DFT results

crystal & system & theory & remark & result \\
\hline
P42/nmc-phase HfO$_2$ with 6.25% Y cation substitution, charge-compensated by vacancies on 1.56% of O sites, plus uncompensated vacancies on another 3.12% of O sites & relaxed lattice parameters and positions (zero stress), one Hf$_{30}$Y$_2$O$_{61}$ SQS, no configurational averaging & r2SCAN+rVV10 & - & volume per cation 33.00 Å³ \\
zinc oxide & Mn$_\text{i}$ migration, path: the lowest for long-range travel, charge +2 & HSE06 & not checked against measurements & E$_{mig}$ 0.65 eV \\
sublimation of Re$_2$(CO)$_{10}$ & molecular crystal, space group C2/c, Z = 2 in the primitive cell & rev-vdW-DF2 & this method missed its lab check on differences between like compounds & ZPE(gas) − ZPE(crystal) -3.7 kJ/mol \\
intermediate complex in the ligand exchange InCl$_3$ + AlH(CH$_3$)$_2$ → InHCl$_2$ + Al(CH$_3$)$_2$Cl in the gas phase & singlet state, after bond formation but before bond cleavage & PW6B95-D3(BJ)//ωB97X-D3(BJ) & not checked against measurements & ΔH(298 K) relative to separated reactants -149.3 kJ/mol \\
amorphous Ni$_{50}$Ta$_{50}$ with one added Al atom & initially placed in the largest voids and relaxed, averaged over sites & r2SCAN & a learned potential made the glass & electrons lost by Al at its resting site (Bader analysis) 1.13 e; V$_B$(Al), relaxed site 8.9 Å³; Al magnetic moment at the energy minimum 0.0 μ_B; minimum interatomic distance to Al at its resting site 2.34 Å \\
a 6-atom Mn cluster on bare TiN(100) & lowest flat-lying form & r2SCAN+rVV10 & - & minimum Mn-Mn interatomic distance in the cluster 2.73 Å; shortest distance to a surface N atom 2.05 Å; total Bader charge of the cluster 0.91 e; Hirshfeld net spin population N↑ − N↓ of the cluster 0.1 μ_B; E$_{adh}$, frozen free-cluster reference (positive = bound) 10.07 eV \\
Nb$_2$Br$_{10}$ (solid) & crystalline molecular solid, P$\bar{1}$ symmetry, primitive-cell Z = 1 & rev-vdW-DF2 & - & density 4.432 g cm⁻³; lowest optical phonon frequency at q = 0 33 cm-1 \\
*CH$_3$CH(CH$_2$)NC + *O → *CH$_3$C(CH$_2$)NC + *OH on Ni(111) & - & harmonic transition-state theory on rev-vdW-DF2 & this method missed its lab check on barriers & 200 °C forward rate constant per site at unit coverages, log10(k/s⁻¹) 4.2; 300 °C forward rate constant per site at unit coverages, log10(k/s⁻¹) 5.7; 400 °C forward rate constant per site at unit coverages, log10(k/s⁻¹) 6.7; lg(k$_{rev}$/s⁻¹) at 300 °C, site-normalised, unit coverages 4.7 \\
CF4 adsorbed on hydroxylated monoclinic ZrO2(-111), with 4.5 bridging OH per nm² & coverage 0.75 per nm², intact & ωB97M-V//r2SCAN+rVV10 & not checked against measurements & energy of adsorption, negative when adsorption is favorable -0.37 eV \\
aqueous conversion of [Mn(C3H4N2)(OH)(H2O)4]⁺ (octahedral, sextet, ligand bound by 1 ring N, protonated at ring N) to [Mn(C3H3N2)(H2O)5]⁺ (octahedral, sextet, ligand bound by 1 ring N) & balanced by liquid water; ligand, in any protonation state: pyrazole & r2SCAN-D4/SMD//B3LYP-D4 with no outer waters & not checked against measurements & Gibbs energy change under standard-state conditions at 25 °C 3.2 kJ/mol \\
In-Ga-Zn oxide (amorphous, 1:3:2 metal atomic ratio) & O atom (bonded to 1 In and 2 Ga; 2.35 Å from the defect) at interstitial H (charge +1; as a hydroxyl; nearest metals Zn at 2.4 Å, In at 2.4 Å, Zn at 2.5 Å, Zn at 2.7 Å and Zn at 2.7 Å) & LAK on r2SCAN geometries & such values missed their lab check; a learned potential made the glass & ¹⁷O quadrupole coupling C_Q (eQV_zz/h) 4.95 MHz \\
In-Ga-Zn oxide (amorphous, 1:1:2 metal atomic ratio) & Zn atom (bonded to 4 O; 3.59 Å from the defect) at an O vacancy holding two H (charge +2; as one H on metal and a hydroxyl; the missing O was bonded to 1 In and 3 Zn; nearest metals Zn at 2.0 Å, Zn at 2.0 Å, In at 2.1 Å, Zn at 2.4 Å and Zn at 3.6 Å) & HSE06 on r2SCAN geometries & such values missed their lab check; a learned potential made the glass & ⁶⁷Zn quadrupole coupling constant (C_Q) -26.5 MHz \\